Within r²SCAN, orthorhombic YPdIn2 (space group #63) is found to have a colour CIELAB (L*) of 77, a colour CIELAB (a*) of 2, a colour CIELAB (b*) of 1 and a colour CIELAB (C*) of 2.
tetragonal Ba2Pt4BiSb3 (space group #115) was studied in r2SCAN+rVV10, where its colour CIELAB (L*) equals 75, its colour CIELAB (a*) equals 1, its colour CIELAB (b*) equals 14 and its colour CIELAB (C*) equals 14.
Within r²SCAN, orthorhombic Mg6In5Al (space group #71) is found to have a colour CIELAB (L*) of 93, a colour CIELAB (a*) of -1, a colour CIELAB (b*) of -1 and a colour CIELAB (C*) of 1.
tetragonal Ta3VMn4 (space group #123) was studied in r²SCAN, where its colour CIELAB (L*) equals 79, its colour CIELAB (a*) equals 0.00, its colour CIELAB (b*) equals 0.00 and its colour CIELAB (C*) equals 0.00.
Within r²SCAN, tetragonal SrRuSi3 (space group #107) is found to have a colour CIELAB (L*) of 80, a colour CIELAB (a*) of 5, a colour CIELAB (b*) of 9 and a colour CIELAB (C*) of 10.
Within r2SCAN+rVV10, monoclinic ZnSiP (space group #8) is found to have a colour CIELAB (L*) of 67, a colour CIELAB (a*) of 1, a colour CIELAB (b*) of -5 and a colour CIELAB (C*) of 5.
Within r²SCAN, tetragonal Hf3MnIr2 (space group #123) is found to have a colour CIELAB (L*) of 75, a colour CIELAB (a*) of 1, a colour CIELAB (b*) of -2 and a colour CIELAB (C*) of 2.
tetragonal Ti5Mn2Ga (space group #139) was studied in r²SCAN, where its colour CIELAB (L*) equals 79, its colour CIELAB (a*) equals -2, its colour CIELAB (b*) equals 2 and its colour CIELAB (C*) equals 2.
Within r²SCAN, hexagonal Zr3PtAl3Si2 (space group #189) is found to have a colour CIELAB (L*) of 78, a colour CIELAB (a*) of -1, a colour CIELAB (b*) of 8 and a colour CIELAB (C*) of 8.
Within r²SCAN, monoclinic La2In3Si2 (space group #12) is found to have a colour CIELAB (L*) of 81, a colour CIELAB (a*) of 0.00, a colour CIELAB (b*) of 2 and a colour CIELAB (C*) of 2.
monoclinic Zr2V3Si4 (space group #14) was studied in r²SCAN, where its colour CIELAB (L*) equals 75, its colour CIELAB (a*) equals 2, its colour CIELAB (b*) equals 3 and its colour CIELAB (C*) equals 4.
Within r²SCAN, orthorhombic BaCu3Zn2 (space group #63) is found to have a colour CIELAB (L*) of 85, a colour CIELAB (a*) of -2, a colour CIELAB (b*) of 8 and a colour CIELAB (C*) of 8.